When mercury at the gallium position (14-fold site) in Ir3PtGa4 in P4/mmm, No. 123 (substitution level 1/16) is calculated with r2SCAN+SOC (remark: doubtful: it includes the strain energy of another functional's geometry), the energy of substitution is 2.21 eV.
When nitrogen at the selenium position (site 1 of 7) in ZrSn3SSe7 in P1, No. 1 (substitution level 1/14) is calculated with DFT (LDA) (remark: doubtful: it includes the strain energy of another functional's geometry), the energy of substitution is 0.98 eV.
When a (100) slab of PtZn3 in Pmmn, No. 59 (4.4-Å-thick slab) is calculated with DFT-PBEsol, the mean density of states in a window of roughly ±0.2 eV centred on EF is 0.400 states/eV per atom.
When BaPbMgF6 in Cmcm, No. 63 is calculated with DFT-HSE06, the calculated Eg is 6.58 eV.
We ran HSE06+D3(BJ) on a neutral sulfur-site vacancy (site 3 of 5) in ordered HfSSe0.6Te0.4 in Cm, No. 8 (vs. pure elements, 30 atoms/cell) (remark: doubtful: it includes the strain energy of another functional's geometry) and found that its formation energy E_f is 5.15 eV.
When a neutral aluminum-on-gallium antisite defect in ordered In0.125Ga0.25Al0.625N in C222, No. 21 (vs. pure elements, 32 atoms/cell) is calculated with DFT-PBEsol, the formation energy E_f is -1.75 eV.
When phosphorus at the germanium position (site 2 of 3) in ordered Sn0.4Ge0.6 in C2/m, No. 12 (substitution level 1/18) is calculated with DFT-PBEsol, the energy of substitution is 0.46 eV.
When selenium at the phosphorus position (site 1 of 2) in ordered InP0.5As0.25Sb0.25 in I-4, No. 82 (substitution level 1/10) is calculated with DFT-HSE06 (remark: doubtful: it includes the strain energy of another functional's geometry), the energy of substitution is -0.09 eV.